Relaxed structures from a DFT study of one N2 molecule in amorphous As2Se3

They can include metastable forms, forms that only their symmetry keeps from distorting, and reference structures, such as a clean host or a free molecule. Many lattices were held, and may come from another functional. Learned potentials proposed many of the starting structures, and made any amorphous part.

A cell of the film with one added N2 (42 As, 2 N and 63 Se atoms), relaxed in r2SCAN+rVV10:
107
Lattice="14.4986 0.0658 0.3982 0.066 14.5726 -0.5141 0.3982 -0.5143 14.3585" pbc="T T T"
N 1.079 8.611 -0.258
Se 4.499 5.668 0.211
As 11.812 3.494 0.425
Se 7.719 3.217 0.514
Se 8.486 13.647 0.534
As 0.917 13.96 0.559
Se 12.401 7.088 0.906
As 8.79 8.6 1.295
Se 3.203 14.149 1.293
As 14.472 5.963 1.455
Se 0.26 11.79 1.493
Se 10.983 1.557 1.6
Se 2.648 3.404 1.558
Se 13.74 3.662 1.846
Se 10.025 10.574 1.787
As 4.906 4.171 2.03
Se 3.747 10.261 2.048
As 6.946 12.901 2.222
As 8.912 2.377 2.496
As 9.701 4.753 2.802
Se 6.801 8.431 2.784
As 3.384 7.967 2.851
Se 5.889 0.474 3.201
Se 1.06 8.488 3.223
Se 11.469 13.243 3.221
Se 10.157 7.836 3.716
As 5.44 10.386 3.722
Se 7.572 5.152 3.845
Se 14.498 6.464 3.831
As 2.165 3.713 3.933
As 13.755 12.712 3.905
As 2.187 -0.061 3.97
Se 4.098 5.14 4.19
Se 8.167 13.052 4.308
Se 11.169 4.525 4.694
As 8.07 7.439 4.659
Se 3.618 12.994 4.704
Se 13.083 10.604 4.866
As 10.868 11.623 4.943
Se 13.629 1.743 4.985
Se 3.329 1.807 4.953
Se 4.414 8.624 5.002
As 11.203 2.161 5.124
As 1.7 11.754 5.495
As 6.495 0.129 5.605
Se 7.706 2.199 5.741
Se 7.695 10.397 6.441
Se 11.103 13.323 6.672
Se 2.433 6.761 6.938
As 2.053 4.413 7.018
Se 0.734 13.426 6.999
As 6.021 11.924 7.169
Se 11.108 6.796 7.335
Se 2.883 10.724 7.335
As 13.803 2.141 7.356
Se 14.153 4.543 7.494
Se 11.416 2.376 7.568
Se 8.193 4.803 7.75
Se 14.17 8.854 7.834
Se 7.557 13.7 7.901
As 8.128 2.41 8.114
Se 10.778 10.06 8.138
Se 3.78 -0.074 8.332
As 7.853 8.92 8.397
As 12.211 12.018 8.356
Se 5.453 8.645 8.723
As 2.362 12.75 8.662
As 0.941 7.247 8.774
As 10.242 5.23 8.945
As 12.129 8.262 8.994
Se 5.944 2.462 9.128
Se 2.728 4.117 9.35
As 5.54 10.907 9.476
As 5.727 0.144 9.782
Se 2.383 8.681 10.08
Se 7.839 10.609 10.111
Se 11.294 13.425 10.092
As 0.779 3.166 10.294
Se 9.327 6.889 10.507
Se 14.04 11.014 10.679
Se 5.122 5.775 10.838
Se 1.552 0.916 10.901
As 13.34 13.257 11.397
Se 8.869 3.629 11.513
As 3.206 6.983 11.657
As 3.993 13.574 11.682
Se 12.251 5.165 11.784
As 6.518 7.397 12.017
Se 8.222 0.187 12.141
As 9.95 5.585 12.439
Se 1.361 3.938 12.503
Se 11.768 8.788 12.61
Se 4.59 8.645 12.738
Se 1.882 12.737 12.675
Se 5.831 12.445 12.788
As 13.34 6.971 12.942
Se 4.549 1.172 12.979
Se 13.056 1.575 12.974
As 13.665 10.322 12.968
As 0.908 1.617 13.144
As 9.56 1.955 13.096
Se 12.658 12.419 13.583
As 6.576 0.076 13.954
Se 7.037 6.046 14.016
As 9.654 10.974 14.008
N 1.946 9.107 14.052
Se 7.75 9.51 14.096

A cell of the film with one added N2 (42 As, 2 N and 63 Se atoms), relaxed in r2SCAN+rVV10:
107
Lattice="14.4986 0.0658 0.3982 0.066 14.5726 -0.5141 0.3982 -0.5143 14.3585" pbc="T T T"
Se 7.158 10.045 -0.103
As 11.716 3.508 0.422
As 1.015 13.854 0.527
Se 7.915 3.082 0.565
Se 8.37 13.682 0.571
N 2.637 6.744 0.665
N 1.979 5.886 0.945
Se 11.59 7.13 0.978
Se 3.02 2.802 1.283
Se 0.153 11.705 1.294
Se 3.291 13.828 1.342
As 13.804 6.395 1.523
As 8.56 8.58 1.5
Se 11.165 1.545 1.713
Se 13.64 3.969 1.767
As 5.125 3.888 1.865
Se 3.588 10.313 2.016
Se 9.771 10.564 1.984
As 6.788 13.058 2.266
As 9.034 2.243 2.573
As 9.697 4.656 2.931
Se 6.511 8.325 2.908
As 3.177 8.174 3.079
Se 0.817 8.699 3.137
Se 11.372 13.211 3.106
Se 5.891 0.668 3.314
As 2.142 3.514 3.428
As 2.273 14.219 3.481
As 5.329 10.54 3.657
As 13.683 12.731 3.709
Se 4.004 5.017 3.773
Se 7.503 5.015 3.879
Se 14.152 6.741 3.891
Se 9.888 7.862 3.912
Se 8.048 13.007 4.331
Se 13.733 1.706 4.76
As 7.797 7.3 4.764
Se 3.854 12.933 4.764
Se 2.999 1.748 4.941
Se 11.137 4.463 4.851
Se 13.075 10.706 4.875
As 10.834 11.676 4.928
As 11.351 2.092 5.23
Se 4.109 9.083 5.176
As 2.033 11.499 5.577
As 6.54 0.19 5.718
Se 7.902 2.149 5.84
Se 7.781 10.319 6.477
Se 11.022 13.4 6.628
Se 0.789 13.316 6.714
As 2.547 4.399 6.971
Se 2.772 6.792 7.003
As 14.249 2.107 7.079
Se 14.664 4.502 7.13
As 6.097 11.83 7.202
Se 11.19 6.777 7.463
Se 11.894 2.406 7.596
Se 14.321 8.729 7.723
Se 2.955 10.84 7.69
Se 8.365 4.738 7.825
Se 7.574 13.683 7.829
Se 10.933 10.056 7.977
As 8.337 2.353 8.207
Se 3.772 0.07 8.299
As 12.195 12.125 8.293
As 8.006 8.928 8.491
As 2.225 12.991 8.626
As 1.082 7.132 8.694
Se 5.61 8.646 8.868
As 12.288 8.331 8.98
As 10.347 5.23 9.105
Se 6.126 2.439 9.178
Se 2.912 4.07 9.374
As 5.702 10.926 9.554
As 5.735 0.124 9.739
Se 8.027 10.679 10.139
Se 11.142 13.304 10.114
As 0.843 3.291 10.217
Se 2.339 8.601 10.152
Se 14.05 11.051 10.619
Se 9.299 6.811 10.664
Se 1.468 1.018 10.88
Se 5.152 5.798 10.869
As 13.265 13.281 11.304
Se 8.94 3.498 11.593
As 3.935 13.439 11.563
As 3.168 6.91 11.707
Se 12.306 5.278 11.872
Se 8.16 0.079 12.119
As 6.458 7.479 12.066
Se 1.329 4.037 12.464
As 9.946 5.469 12.571
Se 11.635 8.979 12.575
Se 1.844 12.704 12.591
Se 4.484 1.097 12.71
Se 5.749 12.426 12.803
Se 13.001 1.667 12.937
Se 4.456 8.593 12.853
As 13.629 10.357 12.912
As 0.844 1.746 13.111
As 9.632 1.738 13.088
As 13.043 7.118 13.204
Se 12.662 12.486 13.515
As 6.459 0.092 13.866
Se 7.141 5.994 13.943
Se 5.343 4.464 14.055
As 9.496 10.949 14.161

A cell of the film with one added N2 (42 As, 2 N and 63 Se atoms), relaxed in r2SCAN+rVV10:
107
Lattice="14.4986 0.0658 0.3982 0.066 14.5726 -0.5141 0.3982 -0.5143 14.3585" pbc="T T T"
Se 5.214 5.362 0.125
As 11.668 3.46 0.269
N 2.188 4.195 0.271
N 2.293 5.291 0.465
Se 11.857 7.13 0.628
As 0.695 14.234 0.552
Se 8.469 13.703 0.695
Se 7.873 3.218 1.04
As 14.056 6.301 1.022
As 8.887 8.764 1.289
Se 13.695 3.912 1.467
Se 4.265 10.388 1.615
Se 0.433 12.058 1.579
Se 11.196 1.549 1.663
Se 10.239 10.667 1.759
Se 2.88 0.16 1.877
Se 4.702 2.89 2.055
As 3.384 8.217 2.243
Se 1.029 8.837 2.346
As 7.269 12.705 2.516
As 5.404 5.138 2.552
As 9.294 2.389 2.865
As 10.144 4.785 3.041
Se 7.076 8.422 3.009
As 2.58 3.13 3.164
Se 5.866 0.111 3.3
Se 14.419 6.912 3.32
Se 11.574 13.326 3.336
As 2.165 14.389 3.621
Se 10.626 8.013 3.747
As 5.531 10.331 3.673
Se 3.27 5.388 3.798
As 13.806 12.732 4.064
Se 8.289 5.233 4.477
Se 4.027 8.701 4.595
Se 3.647 12.796 4.612
Se 8.4 13.296 4.572
Se 13.847 1.576 4.74
Se 11.891 4.634 4.693
Se 13.09 10.532 4.77
As 8.653 7.628 4.862
As 10.906 11.604 4.949
Se 3.105 1.776 5.162
As 11.61 2.335 5.294
As 1.754 11.529 5.474
As 6.378 0.036 5.725
Se 7.104 2.333 5.774
Se 0.471 4.471 6.282
Se 7.601 10.367 6.501
Se 11.148 13.217 6.771
As 2.793 4.54 6.875
Se 0.752 13.213 6.948
As 14.533 2.171 7.003
Se 2.689 6.932 7.167
As 6.046 11.999 7.229
Se 2.99 10.602 7.326
Se 10.782 6.558 7.463
Se 12.207 2.459 7.644
Se 14.031 8.457 7.73
Se 7.587 4.919 8.027
Se 10.736 9.871 7.993
Se 7.594 13.768 8.006
As 7.89 2.522 8.053
Se 3.824 -0.162 8.316
As 7.807 8.968 8.514
As 12.125 11.818 8.45
As 2.406 12.643 8.618
As 0.843 6.899 8.703
Se 5.393 8.764 8.915
As 11.989 8.05 8.957
As 9.681 5.268 9.176
Se 2.768 3.987 9.272
Se 5.95 2.395 9.465
As 5.582 11.047 9.575
As 0.691 2.985 9.76
As 5.695 0.045 9.883
Se 7.888 10.718 10.162
Se 1.855 8.452 10.28
Se 11.05 12.929 10.306
Se 1.378 0.809 10.672
Se 8.861 6.977 10.719
Se 14.228 11.007 10.705
Se 4.735 5.914 11.126
As 13.22 13.158 11.375
Se 11.832 5.196 11.6
As 3.9 13.503 11.74
Se 8.418 3.719 11.925
As 2.598 6.787 11.888
Se 0.805 3.903 11.988
As 5.787 7.829 12.15
Se 8.134 0.241 12.411
Se 11.65 8.986 12.352
As 9.642 5.685 12.621
As 12.98 6.982 12.712
Se 12.74 1.449 12.798
As 0.612 1.638 12.83
Se 1.772 12.835 12.754
As 13.724 10.185 12.911
Se 4.401 1.113 13.019
Se 5.735 12.452 12.953
Se 3.684 8.495 13.215
As 9.403 2.07 13.367
Se 12.839 12.33 13.628
Se 6.965 6.669 13.966
As 9.812 11.163 14.045
As 6.401 0.091 14.112
Se 7.943 9.625 14.113

A cell of the film with one added N2 (42 As, 2 N and 63 Se atoms), relaxed in r2SCAN+rVV10:
107
Lattice="14.1079 -0.1771 -0.0477 -0.1862 14.6482 0.2747 -0.0532 0.2652 14.6009" pbc="T T T"
As 3.107 11.652 0.458
As 9.685 6.311 0.797
Se 4.771 9.929 0.797
Se 0.162 6.23 0.852
As 10.64 12.489 0.926
N 7.113 3.548 0.981
N 8.227 3.509 0.95
Se 2.399 6.988 1.012
Se 8.669 0.425 1.331
Se 2.574 0.415 1.464
As 4.577 1.804 1.477
As 12.416 0.68 1.563
Se 12.439 11.097 1.723
Se 10.478 8.278 1.877
Se 3.738 4.002 2.086
Se 6.415 6.445 2.107
Se 8.721 11.414 2.136
As 0.169 12.88 2.052
Se 5.481 13.318 2.179
Se 1.705 11.013 2.338
Se 13.579 2.433 2.735
As 10.378 1.416 2.813
As 7.696 13.515 3.186
As 6.993 8.457 3.287
As 12.075 7.44 3.529
Se 11.133 5.223 3.639
As 7.629 5.202 3.879
Se 4.785 9.457 3.866
As 1.052 1.214 3.986
As 4.129 13.448 4.189
Se 4.233 1.236 4.42
Se -0.106 13.629 4.353
Se 3.187 6.722 4.634
Se 10.238 14.37 4.749
As 1.885 4.7 5.048
As 6.541 1.712 5.152
Se 13.878 10.246 5.157
Se 6.03 4.088 5.321
Se 7.418 7.161 5.273
Se 10.919 8.645 5.282
As 12.212 4.452 5.688
Se 5.837 12.874 5.777
Se 0.037 6.069 5.878
As 2.041 10.619 6.034
Se 9.408 2.707 6.106
Se 0.122 1.797 6.178
Se 5.107 9.378 6.171
As 12.948 8.606 6.623
As 10.877 0.925 6.758
As 3.764 7.446 6.873
Se 2.995 4.072 7.067
As 10.987 11.565 7.339
Se 11.028 5.759 7.35
Se 6.256 1.278 7.538
As 2.125 1.831 7.499
Se 8.632 10.879 7.454
As 4.524 14.062 7.451
Se 1.571 12.434 7.596
Se 1.936 8.872 7.684
As 9.714 3.942 8.224
Se 9.082 14.223 8.231
Se 12.095 9.826 8.543
Se 6.524 8.44 8.697
As 8.931 8.828 8.675
As 13.768 4.032 8.959
Se 11.296 2.412 9.13
Se 5.027 12.509 9.233
As 10.611 12.784 9.444
Se 12.686 14.063 9.45
Se 1.214 6.111 9.487
Se 1.11 2.315 9.607
As 2.745 11.735 9.572
Se 6.204 4.472 10.248
As 8.581 1.799 10.517
Se 9.426 6.258 10.534
Se 3.932 7.392 10.521
Se 1.922 13.749 10.691
Se 6.382 0.689 10.795
Se 8.994 9.885 10.873
As 6.212 8.081 11.03
As 13.828 12.648 11.023
Se 12.813 4.369 11.141
As 4.188 5.154 11.43
As 7.451 13.379 11.591
As 0.647 5.931 11.789
As 7.762 5.205 11.942
Se 13.779 7.944 11.873
Se 5.568 10.238 11.909
Se 9.49 14.648 11.957
As 10.076 8.057 12.077
As 13.095 1.28 12.348
Se 8.851 3.148 12.489
Se 1.066 2.491 13.096
Se 13.318 13.6 13.231
As 3.886 9.107 13.321
Se 2.002 10.628 13.273
Se 9.958 11.548 13.52
As 2.524 0.667 13.587
Se 4.457 2.094 13.591
Se 5.133 5.78 13.577
Se 8.37 7.896 13.791
Se 6.587 13.262 13.862
Se 11.512 5.923 13.99
As 12.914 7.908 14.11
Se 11.647 2.013 14.163
As 7.642 11.173 14.394
As 2.988 5.146 14.58

A cell of the film with one added N2 (42 As, 2 N and 63 Se atoms), relaxed in r2SCAN+rVV10:
107
Lattice="14.1079 -0.1771 -0.0477 -0.1862 14.6482 0.2747 -0.0532 0.2652 14.6009" pbc="T T T"
As 2.988 4.796 0.098
As 3.011 11.652 0.42
Se 4.685 9.926 0.675
As 9.666 6.261 0.834
Se 0.101 6.154 0.912
As 10.648 12.533 0.974
Se 2.342 6.896 1.116
Se 8.41 0.681 1.287
As 12.319 0.782 1.318
Se 2.545 0.471 1.363
As 4.652 1.698 1.497
Se 12.397 11.096 1.758
Se 10.485 8.234 1.929
Se 6.348 6.365 1.97
As 0.139 12.866 2.042
Se 3.926 3.945 2.12
Se 8.673 11.563 2.147
Se 5.453 13.289 2.165
Se 1.669 11.003 2.333
As 10.3 1.597 2.576
Se 13.488 2.428 2.625
As 7.003 8.399 3.088
As 7.692 13.693 3.189
Se 11.125 5.203 3.647
As 12.098 7.409 3.576
As 7.635 5.11 3.659
As 0.999 1.229 3.842
Se 4.834 9.401 3.796
As 4.098 13.387 4.158
Se -0.12 13.646 4.318
Se 4.177 1.164 4.436
Se 10.287 14.468 4.401
Se 3.088 6.757 4.575
As 6.52 1.694 5.035
As 1.78 4.73 4.958
Se 7.585 7.104 5.033
Se 6.099 4.082 5.219
Se 13.927 10.251 5.241
Se 10.991 8.576 5.389
As 12.105 4.428 5.725
Se 5.755 12.799 5.803
Se -0.051 6.043 5.95
Se 0.048 1.875 6
Se 9.44 2.568 5.974
As 2.136 10.569 6.009
Se 5.206 9.25 6.091
As 13.034 8.591 6.714
As 10.904 0.832 6.763
As 3.79 7.374 6.809
Se 3 4.031 6.88
As 2.007 1.851 7.346
Se 10.777 5.69 7.332
Se 6.394 1.308 7.413
As 4.562 14.183 7.434
Se 8.611 10.733 7.488
As 10.949 11.464 7.45
Se 1.765 12.448 7.524
Se 2.063 8.871 7.705
As 9.53 3.77 8.117
Se 9.067 14.129 8.168
Se 12.098 9.746 8.645
Se 6.51 8.249 8.655
As 8.902 8.712 8.739
As 13.532 4.078 8.805
Se 11.182 2.256 8.961
Se 0.868 2.362 9.378
Se 0.966 6.149 9.368
Se 5.111 12.92 9.408
Se 12.674 13.939 9.435
As 2.909 11.823 9.545
As 10.557 12.742 9.493
N 4.053 2.2 9.716
Se 6.271 4.464 10.447
Se 3.841 7.232 10.437
N 4.113 1.452 10.541
Se 1.861 13.715 10.654
Se 9.364 6.067 10.761
Se 7.215 1.194 10.887
Se 8.88 9.771 10.93
As 6.076 8.032 10.991
Se 12.707 4.254 11.071
As 13.816 12.555 11.052
As 4.144 5.061 11.471
As 9.213 2.326 11.648
As 0.559 5.803 11.692
As 7.983 13.708 11.719
Se 5.364 10.206 11.765
Se 13.769 7.837 11.91
As 10.074 7.991 12.12
As 13.362 1.25 12.164
As 7.57 5.428 12.256
Se 10.007 0.21 12.498
Se 1.384 2.425 12.817
As 3.729 9.111 13.236
Se 1.846 10.644 13.261
Se 13.476 13.613 13.251
As 2.755 0.607 13.504
Se 4.708 2.011 13.634
Se 8.372 3.568 13.595
Se 4.987 5.826 13.61
Se 9.964 11.58 13.563
Se 6.57 13.3 13.699
Se 12.012 2.314 13.902
Se 8.405 7.956 13.863
Se 11.483 5.915 14.011
As 12.924 7.864 14.165
As 7.633 11.291 14.386

A cell of the film with one added N2 (42 As, 2 N and 63 Se atoms), relaxed in r2SCAN+rVV10:
107
Lattice="14.1079 -0.1771 -0.0477 -0.1862 14.6482 0.2747 -0.0532 0.2652 14.6009" pbc="T T T"
Se 12.187 0.086 0.006
As 2.959 11.61 0.343
N 12.558 3.269 0.436
N 13.664 3.31 0.565
Se 4.744 10.01 0.633
As 9.742 6.381 0.723
Se 0.172 6.67 0.7
Se 2.477 7.141 0.845
As 10.653 12.83 0.983
Se 8.332 0.478 1.085
Se 2.268 0.655 1.449
As 4.358 1.91 1.37
Se 12.38 11.251 1.742
Se 6.427 6.202 1.858
Se 3.566 4.129 1.952
Se 10.467 8.26 2.006
Se 5.005 13.467 1.993
Se 8.047 11.395 2.142
As 0.156 12.871 2.091
Se 1.652 10.96 2.281
As 9.607 1.637 2.806
As 7.023 8.28 2.943
As 7.239 13.539 2.916
As 11.588 0.172 2.99
Se 12.903 2.053 3.582
As 7.683 5.041 3.615
As 12.08 7.381 3.619
Se 4.875 9.337 3.652
Se 11.117 5.183 3.904
As 3.752 13.605 4.069
As 0.857 1.128 4.229
Se 4.075 1.376 4.395
Se 3.288 6.693 4.507
Se -0.062 13.46 4.495
Se 9.782 0.041 4.627
As 6.438 1.694 4.926
Se 7.564 7.056 4.951
As 2.037 4.68 5.087
Se 6.104 4.075 5.173
Se -0.104 10.279 5.185
Se 10.994 8.652 5.378
Se 5.5 12.822 5.516
As 12.369 4.479 5.894
Se 0.195 6.094 5.857
Se 5.338 9.284 5.939
As 2.216 10.478 5.877
Se 9.504 2.874 6.521
Se 0.41 1.615 6.552
As 4.005 7.38 6.713
As 13.025 8.586 6.694
As 11.009 1.121 7.17
Se 3.137 4.24 7.157
Se 6.462 1.202 7.3
Se 8.711 10.967 7.396
As 11.061 11.651 7.412
Se 1.891 12.325 7.432
As 4.589 14.089 7.372
As 2.528 1.915 7.613
Se 2.211 8.797 7.584
Se 11.393 5.812 7.674
Se 9.22 14.278 8.462
As 10.005 4.085 8.588
Se 6.589 8.477 8.608
Se 12.169 9.879 8.57
As 8.967 8.982 8.718
Se 5.397 12.509 9.003
As -0.04 4.139 9.093
Se 11.525 2.318 9.297
As 3.166 11.606 9.374
Se 12.98 13.937 9.382
Se 1.255 6.196 9.476
As 10.807 12.805 9.573
Se 1.496 2.309 9.742
Se 6.407 4.62 10.209
Se 3.976 7.385 10.389
Se 2.294 13.588 10.504
As 0.173 12.433 10.609
As 8.528 2.045 10.75
Se 9.521 6.482 10.669
Se 6.369 0.916 10.762
As 6.2 8.213 10.947
Se 8.873 10.11 10.884
Se 13.004 4.302 11.18
As 4.266 5.141 11.252
Se 13.623 8.084 11.619
As 7.398 13.577 11.603
Se 5.38 10.357 11.688
As 0.626 6.132 11.768
Se 9.569 0.196 11.892
As 7.79 5.446 12.021
As 10.046 8.38 12.145
As 12.979 0.223 12.341
Se 8.789 3.38 12.742
Se 0.763 1.877 12.829
Se 13.658 12.654 12.879
As 3.899 9.11 13.203
Se 1.906 10.486 13.189
Se 4.153 2.156 13.5
Se 5.073 5.666 13.475
As 2.468 0.436 13.639
Se 9.946 11.937 13.575
Se 6.395 13.399 13.805
Se 11.58 6.299 13.858
Se 8.375 8.116 13.89
As 12.922 8.324 13.92
As 7.614 11.387 14.349
As 2.855 5.221 14.423

A cell of the film with one added N2 (42 As, 2 N and 63 Se atoms), relaxed in r2SCAN+rVV10:
107
Lattice="14.1079 -0.1771 -0.0477 -0.1862 14.6482 0.2747 -0.0532 0.2652 14.6009" pbc="T T T"
As 3.031 11.666 0.412
Se 4.711 9.932 0.611
As 10.661 12.561 0.687
Se 0.14 6.192 1.046
As 9.705 6.161 0.966
Se 2.376 6.966 1.091
Se 8.497 0.656 1.256
Se 2.558 0.442 1.397
As 4.622 1.75 1.405
As 12.326 0.719 1.477
Se 12.341 11.149 1.684
Se 8.654 11.503 1.716
Se 6.298 6.346 1.969
Se 10.488 8.157 2.049
As 0.117 12.882 2.022
Se 5.447 13.31 2.042
Se 3.846 3.959 2.066
Se 1.652 11.012 2.312
As 10.3 1.534 2.703
Se 13.516 2.4 2.736
As 6.987 8.401 3.026
As 7.691 13.551 2.971
As 7.633 5.14 3.653
As 12.13 7.363 3.701
Se 11.17 5.161 3.787
Se 4.855 9.455 3.767
As 1.035 1.186 3.928
As 4.159 13.443 4.098
Se 4.256 1.224 4.348
Se -0.14 13.612 4.328
Se 3.124 6.809 4.587
N 9.436 11.11 4.622
Se 10.175 14.443 4.577
N 8.429 10.687 4.849
As 6.585 1.736 5.016
As 1.853 4.774 5.023
Se 7.583 7.154 5
Se 6.109 4.109 5.215
Se 13.915 10.224 5.298
Se 11.054 8.48 5.568
Se 5.885 12.9 5.684
As 12.201 4.418 5.858
Se 0.02 6.066 6.031
As 2.132 10.63 6.015
Se 0.173 1.837 6.128
Se 9.47 2.657 6.057
Se 5.261 9.333 6.056
As 10.93 0.877 6.711
As 3.863 7.459 6.801
Se 3.089 4.106 6.947
As 13.105 8.599 6.858
Se 6.385 1.349 7.403
As 2.175 1.901 7.444
As 4.62 14.178 7.352
Se 10.913 5.701 7.468
Se 1.748 12.509 7.525
As 10.95 11.482 7.574
Se 2.158 8.955 7.737
Se 8.589 10.889 7.953
As 9.663 3.785 8.245
Se 9.146 14.186 8.233
Se 6.57 8.193 8.658
As 8.949 8.7 8.838
Se 12.143 9.793 8.764
As 13.66 4.038 8.917
Se 11.309 2.267 9.038
Se 5.172 12.791 9.247
Se 0.95 6.247 9.433
Se 12.796 14.074 9.415
Se 1.147 2.426 9.534
As 2.918 11.869 9.529
As 10.687 12.859 9.568
Se 6.172 4.414 10.358
Se 3.813 7.218 10.368
Se 2.019 13.856 10.625
Se 6.702 1.042 10.745
Se 9.356 5.96 10.774
As 6.046 7.997 10.972
As -0.147 12.846 11.029
Se 12.762 4.274 11.144
Se 8.902 9.608 11.075
As 8.735 2.244 11.32
As 4.059 5.035 11.4
As 7.693 13.642 11.454
Se 5.311 10.2 11.643
As 0.595 5.858 11.755
Se 13.753 7.858 12.033
Se 9.75 0.206 12.114
As 7.484 5.357 12.184
As 10.09 7.811 12.217
As 13.186 1.265 12.256
Se 1.176 2.454 12.968
As 3.705 9.147 13.175
Se 1.858 10.714 13.223
Se 13.403 13.59 13.2
Se 10.028 11.576 13.28
Se 8.228 3.402 13.405
As 2.583 0.613 13.523
Se 4.544 2.007 13.528
Se 4.93 5.804 13.536
Se 6.508 13.249 13.541
Se 8.417 7.772 13.953
As 7.672 11.221 14.033
Se 11.777 2.132 14.051
Se 11.532 5.811 14.158
As 12.889 7.826 14.273
As 2.87 5.114 14.649

A cell of the film with one added N2 (42 As, 2 N and 63 Se atoms), relaxed in r2SCAN+rVV10:
107
Lattice="14.1079 -0.1771 -0.0477 -0.1862 14.6482 0.2747 -0.0532 0.2652 14.6009" pbc="T T T"
As 3.169 11.775 0.244
Se 0.18 5.856 0.734
Se 4.675 9.939 0.729
As 9.59 6.174 0.776
As 10.753 12.639 0.846
Se 2.393 6.707 0.899
Se 8.593 0.719 1.363
As 4.826 1.705 1.427
Se 2.679 0.571 1.477
As 12.4 0.844 1.591
Se 12.519 11.316 1.765
Se 10.275 8.182 1.872
Se 4.166 3.965 2.028
Se 6.255 6.539 1.988
As 0.21 13.179 1.983
Se 8.86 11.613 2.129
Se 1.869 11.441 2.247
Se 5.578 13.257 2.176
N 0.753 8.498 2.639
As 10.369 1.605 2.839
Se 13.597 2.593 2.762
As 6.896 8.552 3.15
As 7.773 13.695 3.186
As 11.821 7.439 3.586
As 7.555 5.26 3.676
N 1.082 8.508 3.704
Se 10.952 5.218 3.811
Se 4.693 9.507 3.826
As 1.129 1.422 3.998
As 4.252 13.412 4.191
Se 0.009 13.825 4.32
Se 4.368 1.212 4.376
Se 3.37 6.583 4.632
Se 10.296 14.476 4.676
As 6.664 1.738 5.106
As 1.972 4.652 5.069
Se 7.436 7.215 5.085
Se 6.129 4.111 5.276
Se 10.748 8.783 5.284
Se 13.701 10.635 5.301
As 12.297 4.463 5.722
Se 0.117 6.088 5.799
Se 5.972 12.865 5.782
As 1.949 10.732 5.982
Se 9.536 2.705 6.137
Se 5.066 9.418 6.124
Se 0.2 1.843 6.226
As 12.87 8.732 6.482
As 10.98 0.93 6.849
As 3.723 7.5 6.847
Se 3.099 4.065 7.084
As 4.673 14.115 7.43
Se 6.416 1.321 7.494
As 2.213 1.841 7.537
Se 11.217 5.753 7.462
Se 1.823 8.912 7.541
As 10.999 11.58 7.499
Se 8.641 10.921 7.604
Se 1.723 12.54 7.601
As 9.814 3.946 8.249
Se 9.173 14.239 8.332
Se 12.095 9.732 8.559
Se 6.528 8.43 8.651
As 8.94 8.808 8.699
As 13.818 4.033 8.95
Se 11.385 2.368 9.109
Se 5.167 12.639 9.282
Se 1.128 6.223 9.453
Se 12.791 14.062 9.479
Se 1.211 2.356 9.64
As 2.897 11.779 9.551
As 10.695 12.825 9.589
Se 6.226 4.415 10.173
Se 3.909 7.327 10.417
Se 9.434 6.133 10.562
Se 2.038 13.739 10.737
Se 6.544 0.732 10.79
Se 8.999 9.792 10.923
As 8.603 2.029 10.966
As 6.156 8.088 10.975
Se 12.866 4.335 11.141
As -0.17 12.81 11.088
As 4.174 5.09 11.312
As 7.661 13.443 11.624
As 0.685 5.929 11.772
Se 5.469 10.235 11.841
Se 9.751 0.154 11.948
As 7.611 5.327 11.947
Se 13.761 7.906 11.999
As 10.094 7.943 12.092
As 13.189 1.275 12.331
Se 8.48 3.335 13.003
Se 1.144 2.502 13.076
Se 13.389 13.59 13.236
As 3.797 9.115 13.268
Se 1.895 10.618 13.274
Se 4.617 1.972 13.543
Se 5.122 5.741 13.456
Se 10.03 11.549 13.533
As 2.593 0.677 13.62
Se 8.344 7.819 13.761
Se 6.641 13.24 13.826
Se 11.45 5.81 14.011
Se 11.746 2.101 14.119
As 12.956 7.706 14.257
As 7.763 11.223 14.472
As 3.124 4.898 14.559
